First-principles data

Crystal & Symmetry & Case & expt. & Theory & Remark & Result \\
\hline
ThO2 & Fm-3m & -1.5% uniaxial strain along [111] & unstrained ThO2 (Fm-3m): refractive index = 2.135 (single crystal, at 435.8 nm, immersion) & HSE06+BSE & doubtful & binding energy of the lowest Q = 0 exciton 0.513 eV; real part of the complex refractive index at 589 nm with excitonic effects 2.185 \\
monoclinic SnGe$_{2}$Se$_{6}$ & C2/c, no. 15 & - & - & GGA-PBEsol & without LO-TO splitting & highest optical phonon frequency at Γ 294 cm^-1 \\
orthorhombic CaAg$_{2}$GeS$_{4}$ & I222, no. 23 & uniaxial strain ε = +0.75% along [100] & - & GGA-PBEsol & without LO-TO splitting & highest optical phonon frequency at Γ 382 cm^-1 \\
orthorhombic Co$_{4}$AlIn$_{2}$Ge & Pmmm, no. 47 & +3% (001) biaxial strain & - & r2SCAN meta-GGA & - & near-Fermi-level density of states (DOS, window half-width ≈ 0.2 eV) 0.465 states/eV per atom; spin polarisation in the vicinity of the Fermi level -10.10 %; largest on-site spin moment 0.999 Bohr magnetons; E$_{strain}$ 19.04 meV/atom; average in-plane stress (σ$_{xx}$ + σ$_{yy}$)/2 (tensile > 0) 7.020 GPa \\
cubic NiCu$_{2}$Zn & Fm$\bar{3}$m, no. 225 & - & - & LAK & - & near-Fermi-level density of states (DOS, window half-width ≈ 0.2 eV) 0.436 states/eV per atom; Fermi-surface average of v$_{F}$ 7.427 10⁵ m/s \\
CaPtP & I41md & - & - & GGA-PBEsol & - & electron-phonon resistivity at 300 K 31.6 uOhm cm \\
rhombohedral ordered InSe$_{0.5}$S$_{0.5}$ & R3m, no. 160 & - & - & r2SCAN meta-GGA & - & K$_{0}$ 47 GPa \\
tetragonal IrCoCuAl$_{3}$ & P4mm, no. 99 & - & - & LAK & - & net spin moment 0.09 μ_B/atom \\
rhombohedral ordered In$_{0.6}$Ga$_{0.4}$As$_{0.4}$P$_{0.6}$ & R3m, no. 160 & - & - & GAM & without LO-TO splitting & highest optical phonon frequency at Γ 340 cm^-1 \\
monoclinic Hf$_{3}$S$_{4}$Te$_{2}$ & C2/m, no. 12 & (100) biaxial strain, ε$_{∥}$ = +2%, ε$_{⊥}$ = 0 & - & rVV10 & - & mean NN distance 2.628 Å; minimum distance from Hf to its nearest neighbors 2.524 Å; longest center-to-vertex distance in the Hf coordination polyhedron 2.899 Å \\
hexagonal Mg$_{3}$BAsO$_{3}$ & P6$_{3}$/mmc, no. 194 & - & - & r2SCAN50 & - & computed band gap 3.62 eV \\
tetragonal BaRaPb$_{2}$F$_{8}$ & P4/mmm, no. 123 & - & - & HSE06 hybrid DFT & - & maximum zone-centre vibrational frequency of the computational cell 325.1 cm^-1; energy relative to the composition-weighted average of BaRa$_{3}$F$_{8}$ and BaPb$_{3}$F$_{8}$ in their Pm$\bar{3}$m forms 9.098 meV/atom \\
monoclinic Ag$_{2}$HgGeS$_{2}$Te$_{2}$ & C2, no. 5 & uniaxial strain ε = -1.5% along [010] & - & GGA-PBEsol & - & E$_{strain}$ 0.441 meV/atom; longitudinal stress in uniaxial tension (+) or compression (−) -0.352 GPa \\
monoclinic HfZrTiSe$_{4}$S$_{2}$ & Cm, no. 8 & - & - & r2SCAN+D3(BJ) & - & mean bond length at the S site for 3-fold coordination 2.498 Å; mean bond length at the Se site for 3-fold coordination 2.642 Å \\
cubic ZnTe & F$\bar{4}$3m, no. 216 & sheared by +3% between the [001] and [110] axes & unstrained ZnTe (zincblende, F-43m): static permittivity = 10.4 & GGA-PBEsol & doubtful & ε$_{s}$ 11.4 \\
rhombohedral ordered AgGa$_{1.5}$Al$_{1.5}$ & R32, no. 155 & - & - & PET-OMAD-S (machine-learned potential) & - & E$_{f}$ 0.04 eV per atom \\
rhombohedral GeBi$_{2}$STe$_{3}$ & R3m, no. 160 & - & - & mBEEF & doubtful: it includes the strain energy of another functional's geometry & E$_{f}$ -0.16 eV per atom \\
orthorhombic Ag$_{2}$CdSnSe$_{2}$Te$_{2}$ & Fmm2, no. 42 & - & - & GGA-PBEsol & - & Voigt–Reuss–Hill shear modulus 13.24 GPa; isotropic Young's modulus in the Voigt–Reuss–Hill (VRH) scheme 36.40 GPa; Voigt-Reuss-Hill Poisson ratio ν$_{VRH}$ 0.374; polycrystalline longitudinal sound velocity 3.323 km s⁻¹; polycrystalline shear wave velocity 1.490 km s⁻¹; Debye temperature Θ$_{D}$ from the average sound velocity 161.2 K \\
trigonal Hf$_{2}$SnS$_{3}$Se$_{3}$ & P3m1, no. 156 & - & - & r2SCAN meta-GGA & doubtful: it includes the strain energy of another functional's geometry & E$_{f}$ -1.25 eV per atom \\
orthorhombic ordered Cd$_{0.25}$Hg$_{0.5}$Zn$_{0.25}$S$_{0.25}$Te$_{0.75}$ & Amm2, no. 38 & - & - & r2SCAN meta-GGA & - & E$_{f}$ -0.35 eV per atom \\
ZnPb3S4 & C2/m & - & - & HSE06 hybrid DFT & doubtful: it relaxed to a cell whose proportions differ from the given one's by over 8% & K$_{0}$ 25 GPa \\
NaAgCaSnS4 & I-4 & - & - & HSE06 hybrid DFT & - & computed band gap 2.70 eV \\
monoclinic RuBiSe & P2$_{1}$/c, no. 14 & - & - & DFT-LDA & - & conduction-band effective mass 0.54 m0 \\
orthorhombic Zn$_{3}$Al & Imm2, no. 44 & - & - & WC & - & near-Fermi-level density of states (DOS, window half-width ≈ 0.2 eV) 0.334 states/eV per atom; Fermi-surface average of v$_{F}$ 11.00 10⁵ m/s \\
PtRh & R-3m & - & - & BLYP & - & near-Fermi-level density of states (DOS, window half-width ≈ 0.4 eV) 1.579 states/eV per atom \\
monoclinic Al$_{5}$N$_{2}$PAs$_{2}$ & Cm, no. 8 & - & - & PET-OMat-S (machine-learned potential) & - & volume per atom 16.7 A^3/atom \\
tetragonal SrCoAl$_{6}$ & P4/mmm, no. 123 & - & - & r2SCAN+rVV10 & - & near-Fermi-level density of states (DOS, window half-width ≈ 0.2 eV) 0.401 states/eV per atom \\
tetragonal Y$_{4}$LiZn & P4/mmm, no. 123 & - & - & r2SCAN meta-GGA & - & ρ$_{calc}$ 4.335 g cm⁻³; mean NN distance 3.137 Å; a-axis length 3.614 Å; unit-cell edge length c 12.55 Å; mean bond length between the Li site and its 8 nearest neighbours 3.186 Å \\
orthorhombic Sn$_{6}$SiS$_{6}$O$_{2}$ & Imm2, no. 44 & - & - & rVV10 & doubtful & hole effective mass m$_{h}$* harmonically averaged over directions 0.714 m0 \\
monoclinic ordered TiPtS$_{1.5}$Se$_{2.5}$ & Pm, no. 6 & uniaxial strain ε = +2.25% along [001] & - & HSE06+D3(BJ) & doubtful & computed band gap 0.24 eV \\
triclinic Cs$_{2}$Au$_{2}$ZrS$_{3}$Se & P1, no. 1 & - & - & GGA-PBEsol & - & E$_{f}$ -1.00 eV per atom \\
hexagonal LaIrNi & P$\bar{6}$m2, no. 187 & - & - & r2SCAN meta-GGA & - & E$_{f}$ -0.54 eV per atom \\